{"compound": "amorphous InGaZnO4 of low density (4.75 g/cm³)", "system": "H atom (neighbours Zn at 1.55 Å (which has 3 O); nearest O at 2.53 and 2.91 Å) at an O vacancy holding one H (charge -1; as H on metal; the missing O was bonded to 2 In and 1 Zn; nearest metals In at 2.1 Å, In at 2.1 Å, Zn at 2.2 Å, Zn at 2.7 Å and Zn at 3.6 Å)", "method": "r2SCAN", "remark": "such values missed their lab check, which had only other elements; a learned potential made the glass; metals trap two of the electrons, and in HSE06 such forms are almost never as stable as charge +1", "²H quadrupole coupling constant C_Q [MHz]": 0.068, "η (EFG)": 0.05}